DFT results

At the DFT-LDA level, Cd2SiGePAs3 [P1] shows a m_h* (harmonic average over directions) of 0.093 m0 and a ΔH_mix relative to Cd2Si2PAs3 (C2) and Cd2Ge2PAs3 (C2) of -0.066 meV/atom.